First-principles data

DD-PBE0 on HSE06 geometries run on c-In2O3, Al_In-Ga_In, charge +1, spin 1/2, on the In site with 6 O at a mean 2.18 Å and the In site with 6 O at a mean 2.19 Å, about C1 symmetry, nucleus: In with 6 O at 2.12 to 2.22 Å, 2.22 Å from the atom with the most spin finished: quadrupole coupling eQVzz/h of ¹¹⁵In = -114 MHz, net spin on the atom (in its Voronoi cell) = -0.007 electrons